{"formula": "MnNaRbF5", "sg": "Pmmm, No. 47", "xc": "HSE06", "ρ_calc [g cm⁻³]": 3.088, "mean NN distance [angstrom]": 2.138, "lattice parameter along the a axis [angstrom]": 4.082, "b [angstrom]": 5.494, "length of lattice vector c [angstrom]": 6.196, "mean Na-site bond distance (CN = 10) [angstrom]": 2.798}
{"formula": "RbMgAgTe2", "sg": "Cmme", "xc": "r²SCAN", "ρ_calc [g cm⁻³]": 4.499, "mean NN distance [angstrom]": 2.920, "lattice parameter along the a axis [angstrom]": 6.631, "b [angstrom]": 15.47, "length of lattice vector c [angstrom]": 6.806, "mean Ag-site bond distance (CN = 2) [angstrom]": 2.635}
{"formula": "GaCuN2Se6", "sg": "P-31c, No. 163", "xc": "r²SCAN+D3(BJ)", "ρ_calc [g cm⁻³]": 5.655, "mean NN distance [angstrom]": 2.005, "lattice parameter along the a axis [angstrom]": 5.843, "length of lattice vector c [angstrom]": 12.62, "mean N-site bond distance (CN = 4) [angstrom]": 2.083}
{"formula": "Nb2ScKO6", "sg": "I-42m, No. 121", "xc": "r²SCAN", "ρ_calc [g cm⁻³]": 5.004, "mean NN distance [angstrom]": 2.108, "lattice parameter along the a axis [angstrom]": 5.512, "length of lattice vector c [angstrom]": 7.992, "mean Sc-site bond distance (CN = 4) [angstrom]": 2.189}
{"formula": "CdBa5", "sg": "C2/m, No. 12", "xc": "r²SCAN", "ρ_calc [g cm⁻³]": 3.943, "mean NN distance [angstrom]": 3.750, "lattice parameter along the a axis [angstrom]": 15.34, "b [angstrom]": 4.381, "length of lattice vector c [angstrom]": 10.97, "cell angle beta (conventional cell) [degrees]": 114.1}
{"formula": "ZnTi4In5", "sg": "P4/mmm", "xc": "r²SCAN", "ρ_calc [g cm⁻³]": 7.218, "mean NN distance [angstrom]": 2.985, "lattice parameter along the a axis [angstrom]": 2.998, "length of lattice vector c [angstrom]": 21.26, "mean Ti-site bond distance (CN = 12) [angstrom]": 2.994}
{"formula": "Ti6Y2N", "sg": "P-3m1", "xc": "r²SCAN", "ρ_calc [g cm⁻³]": 4.669, "mean NN distance [angstrom]": 2.297, "lattice parameter along the a axis [angstrom]": 6.400, "length of lattice vector c [angstrom]": 4.802, "mean Y-site bond distance (CN = 12) [angstrom]": 3.169}
{"formula": "ScYSb", "sg": "I4/mmm, No. 139", "xc": "PBEsol", "ρ_calc [g cm⁻³]": 5.700, "mean NN distance [angstrom]": 3.049, "lattice parameter along the a axis [angstrom]": 4.294, "length of lattice vector c [angstrom]": 16.16, "mean Y-site bond distance (CN = 13) [angstrom]": 3.486}
{"formula": "TiTe (titanium monotelluride)", "sg": "P-6m2, No. 187", "xc": "r²SCAN", "ρ_calc [g cm⁻³]": 6.857, "mean NN distance [angstrom]": 2.793, "lattice parameter along the a axis [angstrom]": 3.674, "length of lattice vector c [angstrom]": 3.635, "mean Ti-site bond distance (CN = 6) [angstrom]": 2.793}
{"formula": "ordered In0.5Al2.5As2Bi", "sg": "P3m1, No. 156", "xc": "r²SCAN", "ρ_calc [g cm⁻³]": 5.044, "mean NN distance [angstrom]": 2.547, "lattice parameter along the a axis [angstrom]": 4.185, "length of lattice vector c [angstrom]": 21.00, "mean Bi-site bond distance (CN = 4) [angstrom]": 2.723}
{"formula": "Co2NiTi", "sg": "P4/mmm, No. 123", "xc": "r²SCAN", "remark": "doubtful", "ρ_calc [g cm⁻³]": 8.052, "mean NN distance [angstrom]": 2.504, "lattice parameter along the a axis [angstrom]": 3.542, "length of lattice vector c [angstrom]": 3.689, "mean Ni-site bond distance (CN = 12) [angstrom]": 2.540}
{"formula": "Mo2ZrSe5Te", "sg": "P3m1", "xc": "r²SCAN+rVV10", "ρ_calc [g cm⁻³]": 6.530, "mean NN distance [angstrom]": 2.615, "lattice parameter along the a axis [angstrom]": 3.533, "length of lattice vector c [angstrom]": 18.95, "mean Mo-site bond distance (CN = 6) [angstrom]": 2.616}
{"formula": "ScCu3P2", "sg": "P-3m1", "xc": "r²SCAN", "ρ_calc [g cm⁻³]": 5.931, "mean NN distance [angstrom]": 2.404, "lattice parameter along the a axis [angstrom]": 3.879, "length of lattice vector c [angstrom]": 6.393, "mean Sc-site bond distance (CN = 14) [angstrom]": 2.934}
{"formula": "NiAu5In2", "sg": "Pmm2", "xc": "r²SCAN", "ρ_calc [g cm⁻³]": 15.14, "mean NN distance [angstrom]": 2.840, "lattice parameter along the a axis [angstrom]": 4.694, "b [angstrom]": 5.926, "length of lattice vector c [angstrom]": 5.020, "mean Ni-site bond distance (CN = 12) [angstrom]": 2.883}
{"formula": "Be2Hg2MgSe5", "sg": "I-4m2, No. 119", "xc": "HSE06", "ρ_calc [g cm⁻³]": 5.959, "mean NN distance [angstrom]": 2.438, "lattice parameter along the a axis [angstrom]": 3.974, "length of lattice vector c [angstrom]": 29.59, "mean Be-site bond distance (CN = 4) [angstrom]": 2.306}
{"formula": "ReTiTe4", "sg": "P-3m1, No. 164", "xc": "rev-vdW-DF2", "ρ_calc [g cm⁻³]": 7.812, "mean NN distance [angstrom]": 2.742, "lattice parameter along the a axis [angstrom]": 3.694, "length of lattice vector c [angstrom]": 26.78, "mean Te-site bond distance (CN = 3) [angstrom]": 2.744}
{"formula": "CuAl5Se8", "sg": "F-43m", "xc": "PBEsol", "ρ_calc [g cm⁻³]": 4.747, "mean NN distance [angstrom]": 2.434, "lattice parameter along the a axis [angstrom]": 10.51, "first-shell ⟨d⟩ at the Al site [angstrom]": 2.540}
{"formula": "V3Ru2", "sg": "C2/m", "xc": "r²SCAN", "ρ_calc [g cm⁻³]": 8.902, "mean NN distance [angstrom]": 2.553, "lattice parameter along the a axis [angstrom]": 7.266, "b [angstrom]": 4.196, "length of lattice vector c [angstrom]": 4.973, "cell angle beta (conventional cell) [degrees]": 119.1}
{"formula": "PtHfS4", "sg": "C2/m, No. 12", "xc": "r²SCAN+D3(BJ)", "ρ_calc [g cm⁻³]": 6.698, "mean NN distance [angstrom]": 2.436, "lattice parameter along the a axis [angstrom]": 12.83, "b [angstrom]": 3.577, "length of lattice vector c [angstrom]": 5.944, "cell angle beta (conventional cell) [degrees]": 114.2}
{"formula": "PdSn3Bi3", "sg": "I4mm", "xc": "r²SCAN", "ρ_calc [g cm⁻³]": 9.637, "mean NN distance [angstrom]": 3.163, "lattice parameter along the a axis [angstrom]": 3.348, "length of lattice vector c [angstrom]": 33.49, "first-shell ⟨d⟩ at the Sn site [angstrom]": 3.328}
{"formula": "SnHfO4", "sg": "P-3m1, No. 164", "xc": "r²SCAN+D3(BJ)", "ρ_calc [g cm⁻³]": 7.407, "mean NN distance [angstrom]": 2.091, "lattice parameter along the a axis [angstrom]": 3.206, "length of lattice vector c [angstrom]": 18.20, "mean O-site bond distance (CN = 3) [angstrom]": 2.091}
{"formula": "MoCaF6", "sg": "R-3m, No. 166", "xc": "r²SCAN", "ρ_calc [g cm⁻³]": 4.082, "mean NN distance [angstrom]": 2.026, "lattice parameter along the a axis [angstrom]": 7.035, "length of lattice vector c [angstrom]": 7.119, "mean Ca-site bond distance (CN = 12) [angstrom]": 2.668}
{"formula": "ordered Rb0.5K0.5As3", "sg": "I422, No. 97", "xc": "PBEsol", "ρ_calc [g cm⁻³]": 3.642, "mean NN distance [angstrom]": 2.586, "lattice parameter along the a axis [angstrom]": 7.437, "length of lattice vector c [angstrom]": 9.465, "first-shell ⟨d⟩ at the As site [angstrom]": 2.263}
{"formula": "ordered MgSe0.5Te0.5", "sg": "Pmn21, No. 31", "case": "Pm ordering, 50% unlike pairs", "xc": "HSE06", "ρ_calc [g cm⁻³]": 3.565, "mean NN distance [angstrom]": 2.630}
{"formula": "Sn2Eu3Se2Te3", "sg": "C2/m, No. 12", "xc": "PBEsol", "ρ_calc [g cm⁻³]": 6.787, "mean NN distance [angstrom]": 3.073, "lattice parameter along the a axis [angstrom]": 14.55, "b [angstrom]": 4.373, "length of lattice vector c [angstrom]": 10.92, "cell angle beta (conventional cell) [degrees]": 119.7}
{"formula": "Co2CeBaO6", "sg": "P4/mmm, No. 123", "xc": "PBEsol", "ρ_calc [g cm⁻³]": 7.468, "mean NN distance [angstrom]": 2.039, "lattice parameter along the a axis [angstrom]": 3.811, "length of lattice vector c [angstrom]": 7.521, "mean Co-site bond distance (CN = 6) [angstrom]": 1.906}
{"formula": "NbMn2CoO6", "sg": "P1, No. 1", "xc": "HSE06", "ρ_calc [g cm⁻³]": 5.375, "mean NN distance [angstrom]": 1.937, "lattice parameter along the a axis [angstrom]": 5.078, "b [angstrom]": 5.175, "length of lattice vector c [angstrom]": 5.506, "mean Co-site bond distance (CN = 6) [angstrom]": 2.174}
{"formula": "Hf3S3Se2Te", "sg": "P3m1", "xc": "r²SCAN+D3(BJ)", "ρ_calc [g cm⁻³]": 6.929, "mean NN distance [angstrom]": 2.614, "lattice parameter along the a axis [angstrom]": 3.707, "length of lattice vector c [angstrom]": 18.46, "mean Hf-site bond distance (CN = 6) [angstrom]": 2.634}
{"formula": "IrMoTaMn", "sg": "P-43m, No. 215", "xc": "PBEsol", "ρ_calc [g cm⁻³]": 14.72, "mean NN distance [angstrom]": 2.626, "lattice parameter along the a axis [angstrom]": 6.184}
{"formula": "ordered Sc0.75In0.25N", "sg": "Pm-3m, No. 221", "case": "(001) in-plane biaxial strain of +2%", "xc": "PBEsol", "ρ_calc [g cm⁻³]": 5.335, "mean NN distance [angstrom]": 2.234, "smallest first-neighbour distance of nitrogen [angstrom]": 2.234, "longest center-to-vertex distance in the N coordination polyhedron [angstrom]": 2.307, "out-of-plane strain normal to (001) [%]": -1.221}
{"formula": "Ir3CuN", "sg": "Pm-3m", "xc": "r²SCAN", "ρ_calc [g cm⁻³]": 16.76, "mean NN distance [angstrom]": 2.175, "lattice parameter along the a axis [angstrom]": 4.017, "mean Ir-site bond distance (CN = 2) [angstrom]": 2.009}
{"formula": "FeAg2Cu3Sn6", "sg": "P3m1", "xc": "r²SCAN", "ρ_calc [g cm⁻³]": 8.053, "mean NN distance [angstrom]": 2.649, "lattice parameter along the a axis [angstrom]": 4.197, "length of lattice vector c [angstrom]": 15.88, "mean Fe-site bond distance (CN = 8) [angstrom]": 2.681}